Crystal  Space group  Case  Method  Combined contribution of all carbon atoms to the net spin magnetisation [electrons]  Combined contribution of all cadmium atoms to the net spin magnetisation [electrons]  Combined contribution of all silicon atoms to the net spin magnetisation [electrons]
4H-SiC  P63mc  Cd on Si's site, 4H polytype, charge 0, spin 1, on the hexagonal site of Si, about Cs symmetry  DD-PBE0 on HSE06 geometries  1.74  0.15  0.11